First-principles data

[PBEsol+DMFT] Sn2Mn3S2 [No. 166]: largest lasting moment of a d shell in the paramagnet = 1.980 μB, largest instantaneous moment of a d shell = 2.597 μB
[PBEsol+DMFT] TaTiO4 [No. 13]: largest lasting moment of a d shell in the paramagnet = 0.834 μB, largest instantaneous moment of a d shell = 1.325 μB, mass enhancement of the quasiparticles = 3.937
[PBEsol+DMFT] ruthenium dioxide (RuO2) [No. 205]: largest lasting moment of a d shell in the paramagnet = 0.535 μB, largest instantaneous moment of a d shell = 1.678 μB
[PBEsol+DMFT] VBaAsO6(11-20) surface [No. 149], 10.0-Å-thick slab: largest lasting moment of a d shell in the paramagnet = 0.000 μB, largest instantaneous moment of a d shell = 1.481 μB
[PBEsol+DMFT] GaZnCr4S8 [No. 119], neutral Cr vacancy (VCr), 28-atom supercell: largest lasting moment of a d shell in the paramagnet = 3.113 μB, largest instantaneous moment of a d shell = 3.334 μB
[PBEsol+DMFT] Ag2Co4NbTi [No. 115], Nb-site Ta (TaNb), 1 of 4 replaced: largest lasting moment of a d shell in the paramagnet = 0.333 μB, largest instantaneous moment of a d shell = 1.767 μB
[PBEsol+DMFT] Rh5Cr2 [No. 15]: largest lasting moment of a d shell in the paramagnet = 0.734 μB, largest instantaneous moment of a d shell = 2.265 μB, mass enhancement of the quasiparticles = 1.437
[PBEsol+DMFT] LaNiCuSi2 [P4/nmm], (100) surface, 4.1 Å film: largest lasting moment of a d shell in the paramagnet = 0.029 μB, largest instantaneous moment of a d shell = 1.005 μB, mass enhancement of the quasiparticles = 1.045
[PBEsol+DMFT] SnIn2MnO6 [No. 146], neutral interstitial H (H_i), 40-atom supercell: largest lasting moment of a d shell in the paramagnet = 4.838 μB, largest instantaneous moment of a d shell = 4.855 μB
[PBEsol+DMFT] VTa2NbC4 [R3m], (11-20) surface, 4.6 Å film: largest lasting moment of a d shell in the paramagnet = 0.197 μB, largest instantaneous moment of a d shell = 1.777 μB, mass enhancement of the quasiparticles = 1.086
[PBEsol+DMFT] BaMnO3 [R3m]: largest lasting moment of a d shell in the paramagnet = 2.923 μB, largest instantaneous moment of a d shell = 3.133 μB
[PBEsol+DMFT] Fe7Co [I4/mmm]: largest lasting moment of a d shell in the paramagnet = 1.833 μB, largest instantaneous moment of a d shell = 2.361 μB
[PBEsol+DMFT] SnCoCu4SiS7 [No. 1] (remark: not the ground state): largest lasting moment of a d shell in the paramagnet = 2.787 μB, largest instantaneous moment of a d shell = 2.842 μB
[PBEsol+DMFT] AlCo8Nb3 [No. 156]: largest lasting moment of a d shell in the paramagnet = 0.297 μB, largest instantaneous moment of a d shell = 1.751 μB
[PBEsol+DMFT] Ni2Pt3Co3(100) surface [No. 71], 5.4-Å-thick slab: largest lasting moment of a d shell in the paramagnet = 1.881 μB, largest instantaneous moment of a d shell = 1.994 μB
[PBEsol+DMFT] FeSr2O3F [No. 107], Fe-site Mg (MgFe), 1 of 4 replaced: largest lasting moment of a d shell in the paramagnet = 4.504 μB, largest instantaneous moment of a d shell = 4.559 μB
[PBEsol+DMFT] IrRhZnSi [F-43m]: largest lasting moment of a d shell in the paramagnet = 0.081 μB, largest instantaneous moment of a d shell = 1.115 μB, mass enhancement of the quasiparticles = 1.054
[PBEsol+DMFT] CoTeBr [No. 59]: largest lasting moment of a d shell in the paramagnet = 0.283 μB, largest instantaneous moment of a d shell = 1.407 μB
[PBEsol+DMFT] Mo2FeKO8 [No. 147]: largest lasting moment of a d shell in the paramagnet = 4.655 μB, largest instantaneous moment of a d shell = 4.689 μB
[PBEsol+DMFT] Mn2Pt5NiLa4Si8 [No. 42]: largest lasting moment of a d shell in the paramagnet = 3.000 μB, largest instantaneous moment of a d shell = 3.288 μB
[PBEsol+DMFT] Rh2CsAs2 [No. 139]: largest lasting moment of a d shell in the paramagnet = 0.038 μB, largest instantaneous moment of a d shell = 1.223 μB, mass enhancement of the quasiparticles = 1.059
[PBEsol+DMFT] NiZrGe [No. 62]: largest lasting moment of a d shell in the paramagnet = 0.053 μB, largest instantaneous moment of a d shell = 1.014 μB, mass enhancement of the quasiparticles = 1.170
[PBEsol+DMFT] hcp cobalt [No. 194]: largest lasting moment of a d shell in the paramagnet = 0.638 μB, largest instantaneous moment of a d shell = 1.583 μB
[PBEsol+DMFT] AgNiCo2 [No. 123]: largest lasting moment of a d shell in the paramagnet = 1.487 μB, largest instantaneous moment of a d shell = 1.806 μB